Calculated properties

tetragonal Mn2AuZn (P4/mmm), +0.75% uniaxial strain parallel to [110] by DFT-PBE (remark: not the ground state) → density of states within about 0.2 eV of the Fermi energy 0.617 states/eV per atom, Fermi-surface average of vF 4.382 10⁵ m/s, spin polarization near EF -44.31 %, maximum atom-resolved spin moment 3.675 μB, E(ε) − E(0) 0.344 meV per atom, σ_uniaxial (tensile > 0) 0.780 GPa
monoclinic Pt2Ni2GeSi3 (Pm), biaxial ε∥ = -1%, (010) plane by DFT-PBE → density of states within about 0.2 eV of the Fermi energy 0.331 states/eV per atom, E(ε) − E(0) 1.765 meV per atom, mean in-plane stress σ∥ (positive = tensile) -2.008 GPa
Sn2GeSi (R3m) by DFT-r2SCAN → density of states within about 0.2 eV of the Fermi energy 0.150 states/eV per atom
ReMoS4, freestanding sheet by rSCAN → density of states within about 0.2 eV of the Fermi energy 0.560 states/eV per atom
HfZrCN (R3m) by SCAN → density of states within about 0.2 eV of the Fermi energy 0.229 states/eV per atom, Fermi-surface average of vF 8.784 10⁵ m/s
tetragonal Sb2S2Te (I4/mmm), P = 1.5 GPa by DFT-r2SCAN (remark: doubtful) → density of states within about 0.2 eV of the Fermi energy 0.107 states/eV per atom
tetragonal lutetium nickel borocarbide (I4/mmm), +1.5% uniaxial strain parallel to [110] by DFT (LDA) → density of states within about 0.2 eV of the Fermi energy 0.482 states/eV per atom
InP (P4/nmm) by PBE+D3(BJ) (remark: doubtful) → density of states within about 0.2 eV of the Fermi energy 0.259 states/eV per atom, free-carrier plasma energy in the c direction 1.821 eV, bulk resistivity × MFP, c direction 48.93 10⁻¹⁶ Ω m²